Computed values

GFN1-xTB (tight binding) predicts that Al1 Ga3 In2 N6 in Cm (-0.75% equibiaxial strain in (100)) has a strain energy per atom of 0.894 meV atom⁻¹ and a mean biaxial stress (tension positive) of -1.362 GPa.
DFT-PBE gives GeSi2O6 in C2 (+1% biaxial strain in the (001) plane, other dimensions held) a calculated E_g of 4.5 eV.
rigid-ion Morse (force field) gives Ca1 O7 Sr2 Ti2 in I4mm (shear strain of +1.5% between the [001] and [110] directions) a strain energy per atom of 0.586 meV atom⁻¹ and a shearing stress (τ) of 0.986 GPa.
r2SCAN+rVV10 predicts that Co1 F6 Ti1 in Fm-3m (remark: not the ground state; doubtful: the run may have ended in a false, metastable or unconverged electronic or spin state) has an electronic density of states near the Fermi level (within about 0.2 eV) of 0.834 states/eV per atom.